DFT results

compound  symmetry  case  method  remark  result
freestanding (100)-oriented monoclinic Hf0.5Zr0.5O2 (P21/c) thin film with a thickness of 6 cation layers  -  Hf/Zr in alternate layers, double-sided adsorption, 4 H2O per side, cell area 27 Å²  r2SCAN+rVV10  the same calculation in HSE06 missed its lab check; some molecules are loosely bound and turn easily; sensitive to the arrangement of H; the k-mesh can miss a band edge  bulk-based ionization potential (IP) of the surface with higher E_vac 7.76 eV; IE from the bulk valence band edge (lower-E_vac face) 7.68 eV
α-cristobalite SiO2(101) with a surface OCH3 density of 4.9 nm⁻²  -  reaction OMe* + SiMe3(NMe2) → NMe2* + SiMe3(OMe) (SiMe3(NMe2) = (dimethylamino)trimethylsilane), A = 1.63 nm² per cell  ωB97M-V//r2SCAN+rVV10  r2SCAN+rVV10 missed its lab check on barriers  ΔE‡ relative to the separated reactants 1.09 eV
otherwise H-terminated Si(110)  -  cell's unreacted Si-H bonds (7, held in place) around the step Cl* + H* → HCl(g) (at two bonded surface atoms (Si-Cl and Ge-H)), in-plane cell area of 1.3 nm²  PBEsol Born charges  not checked against measurements; rough, from few k-points  total infrared stretching intensity before the reaction step, polarised perpendicular to the surface 47 km/mol
SiH3OC(CH3)(CHC(CH3)(O)) adsorbed on Ru/Si-terminated CsCl-type RuSi(110)  -  -  detailed balance with unit sticking on optB88-vdW//rev-vdW-DF2  the same calculation in rev-vdW-DF2 missed its lab check on binding energies; a lower, chelated state may have been missed  log10 k_des(200 °C) in s⁻¹ -1.8; log10 k_des(300 °C) in s⁻¹ 2.1; log10 k_des(400 °C) in s⁻¹ 4.8
scission of surface-bound Co(PF2)(PF3) into surface-bound Co(PF3) and PF2 on the Al/Co termination of CoAl(110)  -  -  harmonic transition-state theory on optB88-vdW//rev-vdW-DF2  the same calculation in rev-vdW-DF2 missed its lab check on barriers; an earlier saddle may be higher  log10 of the forward rate constant in s⁻¹ at 200 °C 5.5; log10 of the forward rate constant in s⁻¹ at 300 °C 6.8; log10 of the forward rate constant in s⁻¹ at 400 °C 7.7; 300 °C reverse rate constant per site at unit coverages, log10(k/s⁻¹) 7.1
hydroxylated monoclinic HfO2(-111), with 2.3 terminal OH and 2.3 bridging OH per nm²  -  O atom (bonded to C, and to Hf of the surface; O-C 1.17 Å, O-surface Hf 2.52 Å; one of 2 alike) of intact adsorbed Mo(CO)6, coverage 0.76 per nm²  PBEsol ΔSCF on r2SCAN+rVV10 geometries  not checked against measurements; a bond of the surface opens  core-level O 1s binding-energy shift (relative to O bonded to C in gaseous hexacarbonylmolybdenum) -1.62 eV
monoclinic (P21/c) ZrO2 with S on 6.25% of the anion sites  -  supercell of Zr32O60S4, σij = 0 for all components  GGA-PBEsol  -  mean static relative permittivity at constant strain 23.3; lowest principal static dielectric constant at constant strain 19.2; intermediate principal static dielectric constant (strain-clamped) 24.1; greatest principal value of the static relative permittivity tensor at zero strain change 26.6
amorphous In2O3 (a-In2O3)  -  In atom (bonded to 5 O at 2.10 to 2.20 Å), defect-free, melt-quenched sample 1  LAK on r2SCAN geometries  such values missed their lab check, which had only other elements; a learned potential made the glass  QCC C_Q for In-115 166 MHz
a-GaZnO (Ga:Zn = 1:1)  -  O atom (bonded to 2 Ga and 1 Zn at 1.79 to 1.95 Å), defect-free, melt-quenched sample 1  HSE06 on r2SCAN geometries  such values missed their lab check; a learned potential made the glass  ¹⁷O quadrupole coupling C_Q (eQV_zz/h) 5.45 MHz
monolayer MoTe2 with an adsorbed Cu_3 cluster  -  most favorable stacked or standing-up configuration  r2SCAN+rVV10  -  min. d(Cu–Cu), intracluster 2.29 Å; d_min to surface Te 2.49 Å; sum of the Bader charges of the cluster atoms 0.18 e; cluster-projected net spin moment, Hirshfeld scheme 0.1 Bohr magnetons; cluster–substrate binding energy excluding the relaxation of the detached cluster (positive = bound) 2.76 eV
the gas-phase reaction AlH(N(CH3)2)2 → Al(N(CH3)2)2 + H  -  -  a collision-limit estimate on PBE0-D3(BJ) with Lindemann falloff  not checked against measurements  log10(k_max / s⁻¹) at 300 °C in 100 Pa N2, with k_max an upper bound on the rate constant -14.7
SiBr2I⁺ + H + 2e⁻ channel in electron ionization of gaseous SiHBr2I  -  -  CCSD(T)//ωB97X-D3(BJ)  not checked against measurements  thermodynamic energy threshold E_thr at 0 K 11.12 eV
dissociative electron attachment to gas-phase PO2Br yielding PO2⁻ + Br  -  -  r2SCAN-D4//ωB97X-D3(BJ)  not checked against measurements  thermodynamic energy threshold E_thr at 0 K -0.27 eV
gas-phase dissociation ZnEt(NHtBu)⁺ → Zn(NHtBu) + C2H5⁺  -  -  ωB97M-V//ωB97X-D3(BJ)  not checked against measurements  E_diss at 0 K 3.42 eV
(2×2)-O_hcp/Ru(0001) at θ_O = 0.25  -  C atom (in C11H13Hf; bonded to 3 H and Hf) of reacted HfCp2Me2 (split into C11H13Hf (on O) and CH3 (on Ru)), coverage 0.99 × 10¹⁴ cm⁻²  PBEsol ΔSCF on r2SCAN+rVV10 geometries  not checked against measurements; other products may be lower  core-level C 1s binding-energy shift (relative to C bonded to 3 H and Hf in gaseous HfCp2Me2, after adding the adsorbate-free surface's work function) -0.59 eV
clean (0001) surface of β-Si3N4  -  O atom (bonded to H and C; donating an H bond to O) of intact adsorbed acetylacetone (enol), coverage 0.67 × 10¹⁴ cm⁻²  HSE06 ΔSCF on r2SCAN+rVV10 geometries  its lab check passed, but had no case like this; the surface is metastable, as it has a lower form; at best metastable, as a reacted form is lower; less sure, as electrons probably drifted into a level that the hole pulls down  O 1s XPS peak position on a binding-energy scale zeroed at the adsorbate-free surface's vacuum level and calibrated with one measured line 539.85 eV
Rb–Pb pair (neutral atoms, isolated)  -  most stable electronic state found, E = 0 for the dissociated atoms  scalar-relativistic LDA  not checked against measurements  interatomic potential energy U(r) at r = 0.35 Å 10296.7 eV; interatomic potential energy U(r) at r = 0.4 Å 7108.3 eV; interatomic potential energy U(r) at r = 0.45 Å 4997.8 eV; interatomic potential energy U(r) at r = 0.5 Å 3566.4 eV; interatomic potential energy U(r) at r = 0.6 Å 1949.0 eV; interatomic potential energy U(r) at r = 0.7 Å 1147.6 eV
decomposition of adsorbed CHC(O)O to adsorbed CO2 and adsorbed CH on the Rh(111) surface  -  -  optB88-vdW//rev-vdW-DF2  not checked against measurements  energy change of the surface reaction, each species adsorbed on its own -0.70 eV
the gas-phase dissociation AlCl(NEtMe) → AlCl + NEtMe  -  -  ωB97M-V//ωB97X-D3(BJ)  not checked against measurements  ΔE_diss(0 K) 1.65 eV
substitutional nitrogen impurity (N_O) in an amorphous oxide of In and Ga in the atomic ratio 3:1  -  O site with d(O–Ga) = 1.82 Å and d(O–In) = 2.23, 2.24 Å in the defect-free cell  r²SCAN  a learned potential made the glass; not checked against measurements, and a related check on crystals missed; one site in one model  E(+1/-1) - E_VBM 0.90 eV
H_i in the interfacial region of Si3N4 on Si(001)  -  1.6 Å into the Si from interface 2, bonded to 2 Si at charge +1, bonded to 1 Si at charge -1, Fermi level at the VBM of Si, against H2 molecules  HSE  one site in one model; not checked against measurements  formation energy (q = +1) -0.07 eV; formation energy (q = 0) 1.17 eV; formation energy (q = -1) 2.13 eV
polar Pca2₁ Hf0.75Zr0.25O2 containing Sr on 3.12% of cation sites together with compensating O-site vacancies on 1.56% of O sites  -  unstressed, one Hf23Zr8SrO63 special quasi-random structure, single-domain, long axis labelled 1, positive 3 along the polarization relative to the fluorite parent phase  r2SCAN+rVV10  -  clamped-ion piezoelectric constant e33 0.58 C/m²; internal-relaxation part of the piezoelectric stress coefficient e33 -2.05 C/m²; clamped-ion elastic constant C33 433 GPa
a-C:H network whose H atomic fraction is 36% (represented by C96H54)  -  reaction C=C + H2O → C(OH)-CH of one molecule with one C=C bond, at one 1.37 Å bond picked for a low product, with the attacked C bonded to 1 H and 2 C, and the double bond's other C to 3 C at angles of 108° and 127° to the bond, before the molecule comes  r2SCAN+rVV10  the glass is a bond-switching model  atoms-in-molecules (AIM) charge on the C undergoing attack -0.10 e; Bader charge of the double bond's other C 0.04 e
NO on Al-terminated Al3Ta(110)  -  -  r2SCAN+rVV10//rev-vdW-DF2  the same calculation in rev-vdW-DF2 missed its lab check  adsorption energy (negative values indicate binding) -2.50 eV; reaction energy to form it from the gases NH3, H2O and H2 1.95 eV
ZrO2  P4_2/nmc  tetragonal structure, in shear on (011) along [100], other stresses relaxed  r²SCAN  -  separation of the zirconium–oxygen neighbours most extended by the load when sheared to 4.4% strain 2.623 Å; separation of the zirconium–oxygen neighbours most extended by the load when sheared to 5.2% strain 2.755 Å; separation of the zirconium–oxygen neighbours most extended by the load when sheared to 7% strain 2.982 Å
a-InGaO (In:Ga = 1:2)  -  O atom (neighbours Ga at 1.91 Å (which has 4 O), Ga at 1.92 Å (5 O), In at 2.18 Å (6 O); 3.41 Å from the defect) at an O vacancy (charge +2; the missing O was bonded to 4 In; nearest metals In at 2.0 Å, In at 2.2 Å, In at 2.5 Å, Ga at 3.2 Å and In at 3.5 Å)  r²SCAN  not checked against measurements; a learned potential made the glass; includes a lasting rearrangement of the glass; without the cell's charged background, about 0.2 eV higher per unit of positive charge; with the core hole its sign may differ  ΔEB(O 1s, initial state) with respect to the pristine-film O average 1.07 eV; initial-state O 1s core-level shift (CLS) from the same atom's binding energy in the pristine structure 0.46 eV
non-crystalline Al2O3  -  reaction Al-O + CH3OH → Al-OCH3 + H-O of one molecule with one Al-O bond, one typical site: 1.91 Å bond, attacked Al with 5 O neighbors, leaving O with 4 Al neighbors, angles to the bond 91°, 92° and 156°  r2SCAN+rVV10  this method missed its lab check on reaction energies; a learned potential made the glass; other bonds change too; the search is unsure in glasses with a metal; the attacked bond doesn't fully break; includes a lasting rearrangement of the glass  energy of the product minus that of the free molecule plus the empty glass 3.35 eV
Mo  Im-3m  H bound to a monovacancy, H coordination: 5 Mo, incl. E_f(vacancy), H source: H2 gas  RPBE on rescaled r2SCAN geometries  not checked against measurements  E_sol (no ZPE) 2.54 eV; solution energy including r2SCAN zero-point energy 2.53 eV
4H-SiC (P63mc) with Ge on 0.781% of the Si sites (3.8×10²⁰ cm⁻³)  -  periodic array of neutral dopants, site beside 4 C (hexagonal), at the undoped r2SCAN lattice, site symmetry 3m, no spin-orbit coupling  r²SCAN  not checked against measurements; another form is close in energy, and other methods may prefer it  free carriers per dopant in the host bands 0.00
Al on W's site in amorphous W64B20N16  -  mean over sites  r²SCAN  a learned potential made the glass  QB(Al) 2.12 e; atoms-in-molecules (AIM) volume of Al 5.0 Å^3; local moment on the Al atom 0.0 Bohr magnetons; minimum interatomic distance to Al 2.05 Å
AlN(10-10), with one OH on each top Al and one H on each top N, after replacing 4.3 OH per nm² by Cl  -  reaction OH(surface) + 1/2 Cl2(g) → Cl(surface) + 1/2 O2(g) + 1/2 H2(g), surface area of 0.93 nm² per cell  r2SCAN+rVV10  not checked against measurements; the starting surface has a lower form  mean differential reaction energy over the range from zero to this coverage 1.42 eV
WO3(001) (monoclinic, clean surface)  -  ordered monolayer of the sulfonic acid C6H6O3S (R-SO3H → RSO3* + H*, R = phenyl, H* on a surface anion), areal density 3.69 nm⁻², 2-molecule supercell  r2SCAN+rVV10 on rev-vdW-DF2 geometries  this kind of calculation missed its lab check; such changes were mostly too negative; protons moved, so the layer isn't quite the equation's product  work function change upon coating (vacuum level shift, no band bending) -2.61 eV